amorphous indium gallium oxide with an atomic In:Ga ratio of 3:1, O atom (bonded to 2 In and 1 Ga; to 1 In and 2 Ga without the defect; 2.75 Å from the defect) at an O vacancy holding one H (charge -1; as H on metal; the missing O was bonded to 2 In and 2 Ga; nearest metals Ga at 1.8 Å, In at 2.3 Å, In at 2.6 Å, Ga at 3.4 Å and Ga at 3.5 Å)
functional: LAK on r²SCAN geometries
remark: such values missed their lab check; a learned potential made the glass; the structure isn't a minimum in HSE06; it may ionize in a larger cell; metals trap two of the electrons, and in HSE06 such forms are almost never as stable as charge +1; includes a lasting rearrangement of the glass
C_Q(¹⁷O): 5.33 MHz

diffusion of B interstitials along the Σ3 (111) symmetric tilt boundary with [1-10] tilt axis in CsCl-type RuAl
functional: r²SCAN
remark: not checked against measurements; some host atoms leave their sites in the lowest form
defect segregation energy, E_seg, from the RuAl bulk to the boundary (negative for attraction): -0.12 eV

amorphous gallium zinc oxide with an atomic Ga:Zn ratio of 1:2, O atom (bonded to 2 Ga and 1 Zn at 1.87 to 2.11 Å), defect-free, melt-quenched sample 4
functional: r²SCAN
remark: such values missed their lab check; a learned potential made the glass
C_Q(¹⁷O): 4.91 MHz
quadrupolar asymmetry parameter ηQ: 0.59

gas-phase oxidative addition of CH3CH2I to Ir(CH2CHCH2)(CO)2 to form Ir(CH2CHCH2)(C2H5)I(CO)2
functional: r²SCAN-D4//ωB97X-D3(BJ)
remark: the same calculation in ωB97M-V missed its lab check on transition metals' reaction enthalpies; the path may end in a higher isomer of the product
enthalpy of reaction at 298 K: -80.6 kJ mol⁻¹

CH3CH(CH2)OH* → CH3C(CH2)OH* + H* on W(110)
functional: r²SCAN+rVV10//rev-vdW-DF2
remark: the same calculation in rev-vdW-DF2 missed its lab check
energy barrier for the surface reaction from the adsorbed initial state: 0.16 eV

β-Si3N4(0001) surface bearing 6.0 OH and 6.0 NH per nm², with 0.7 HF per nm² adsorbed, A = 1.50 nm² per surface cell
functional: r²SCAN+rVV10
remark: the starting surface has a lower form
⟨q_Bader⟩ before modification, surface Si sites taking up 1 added F: 3.25 e
mean Bader charge of surface Si bonded to 1 added F, after modification: 3.27 e
mean Si–N back-bond length before modification, for back bonds that stay intact, surface Si bonded to 1 of the added F: 1.724 angstrom
average length of the unbroken Si–N back bonds after surface modification, for surface Si atoms with 1 added F attached: 1.711 angstrom

Si-I, nearest-neighbor Zn_Si–Li_i pair, charge 0, spin 1/2, about C1 symmetry, nucleus: Si with 4 Si at 2.35 to 2.36 Å, 3.81 Å from the atom with the most spin
functional: r²SCAN on HSE06 geometries
remark: probably depends on the cell's size
net spin within the atom's Voronoi cell: 0.020 electrons

Zr4Al3 (P6/mmm, hexagonal), aluminum atoms randomly occupying zirconium lattice sites, concentration 11% on the zirconium sublattice, 6.2 per 100 sites overall
functional: GGA-PBEsol
density ρ: 5.24 g/cm³
(V − V_perfect)/V_perfect at equal number of lattice sites (uncertainty ≥ 0.5 pp): -1.6 %

wurtzite GaN, nearest-neighbor Al_Ga–V_Ga pair, total magnetic moment 2 μB for q = -1 and 1 μB for q = -2
functional: HISS
remark: such barriers missed their lab check, and real ones can be far lower
activation barrier for capture of an electron at charge -1, Marcus model: 0.44 eV
Marcus barrier height for hole trapping at the defect with charge -2: 0.81 eV

elementary step SiH3CH2CHCH2* → CH2CHCH2* + SiH3* over (Ni,Si)-terminated NiSi(010) indexed with b < a < c
functional: r²SCAN+rVV10//rev-vdW-DF2
remark: not checked against measurements; a pose with a barely broken bond is lower
reaction energy with each species adsorbed separately: 0.31 eV

RuTi (Pm-3m, cubic), Sc diffusing by the vacancy mechanism, Ti-site substitutional–vacancy pair, vacancy also on the Ti site
functional: RPBE on r²SCAN geometries
remark: not checked against measurements; an upper bound; activation energies built on it missed their lab check
migration barrier in all three dimensions: 2.39 eV
peak energy of the highest impurity–vacancy exchange step, measured from the most strongly bound impurity–vacancy pair: 1.99 eV

Cl/Ge(100), coverage 7.8 Cl nm⁻², adsorbed on the clean p(2×2) buckled-dimer reconstruction, A = 1.28 nm² per surface cell
functional: r²SCAN+rVV10
remark: a rebuilt layer, which a real surface needn't reach
Bader charge before modification (mean), lifted surface Ge bonded to 3 added Cl: 0.03 e
mean q_Bader(Ge) after modification, lifted surface Ge bonded to 3 added Cl atoms: 1.46 e